transition-state theory on RPBE//r²SCAN+rVV10 gives the reaction H(g) + Cl* → HCl(g) (abstraction by a radical) at a surface Si atom that is rebonded to a step on Cl-passivated Si(001)-(2×1) with rebonded SB step edges (4.73 nm² cell) (remark: r2SCAN+rVV10 missed its lab check on barriers) a base-10 logarithm of the per-site rate (s⁻¹, per free site) of barrier crossing from the gas at 1 Torr and 400 °C of 3.9, a base-10 logarithm of the per-site rate (s⁻¹, per free site) of barrier crossing from the gas at 1 Torr and 600 °C of 4.4, a base-10 logarithm of the per-site rate (s⁻¹, per free site) of barrier crossing from the gas at 1 Torr and 800 °C of 4.7 and a base-10 logarithm of the per-site rate (s⁻¹, per free site) of barrier crossing from the gas at 1 Torr and 1000 °C of 4.9.
transition-state theory on rev-vdW-DF2//r²SCAN+rVV10 gives the ligand transfer F* + HCl → Cl* + HF, which hands Cl to a top Si atom (originally bonded to 3 O and 1 F) on amorphous-phase SiO2, θ(F) = 4.1 nm⁻² (1.45 nm² cell) (remark: r2SCAN+rVV10 missed its lab check on barriers; one patch of a glass that a learned potential made) a log10 of the rate per empty site in s⁻¹ for gas-phase reactant at 1 Torr crossing the barrier at 150 °C of -15.6, a log10 of the rate per empty site in s⁻¹ for gas-phase reactant at 1 Torr crossing the barrier at 250 °C of -12.1, a log10 of the rate per empty site in s⁻¹ for gas-phase reactant at 1 Torr crossing the barrier at 350 °C of -9.7, a log10(k/s⁻¹) from the adsorbed state at 150 °C of -8.9, a log10(k/s⁻¹) from the adsorbed state at 250 °C of -5.0 and a log10(k/s⁻¹) from the adsorbed state at 350 °C of -2.3.